Calculated properties

Crystal	System	Theory	Remark	E − E$_{polar}$ [meV per 5-atom cell]
monolayer Ga$_{2}$Se$_{2}$Te in the α-In$_{2}$Se$_{3}$ structure with atomic sequence Se–Ga–Se–Ga–Te from bottom to top	AbBaC-stacked polar form on the polar form's lattice, the polar form being the one with its fourfold metal below	r²SCAN	not checked against measurements; the gap closes away from the polar form, so it's sensitive to the k-mesh	11.16
monolayer of Al$_{2}$SeTe$_{2}$ adopting the α-In$_{2}$Se$_{3}$ structure, layer sequence Te–Al–Te–Al–Se from top to bottom	the polar form is the one with its fourfold metal below, in a form with sixfold metals and the middle anion off-centre, on the polar form's lattice	DFT-LDA	not checked against measurements; rough, as the gap is nearly or fully closed; the gap closes away from the polar form, so it's sensitive to the k-mesh	-5.02
monolayer of Ga$_{2}$SeTe$_{2}$ adopting the α-In$_{2}$Se$_{3}$ structure, layer sequence Te–Ga–Te–Ga–Se from top to bottom	relative to the polar form with its fourfold metal at the bottom, AbCaB form (both metals sixfold, middle anion centred), own relaxed lattice	r2SCAN+rVV10	not checked against measurements; rough, as the gap is nearly or fully closed; the gap closes away from the polar form, so it's sensitive to the k-mesh; the polar form is unstable	227.18